compound; case; functional; remark; energetically favored defect charge across the full bandgap of bixbyite In2O3 [e]
substitutional Hf on the In site near the amorphous Al2O3/bixbyite In2O3(001) interface; in the bixbyite In2O3 region, d = 3.7 Å from interface 1; TASK; "one site in one model; shallow levels aren't counted"; 1